KBaAmO4 [I4mm] by r2SCAN -> net spin moment 0.00 μ_B/atom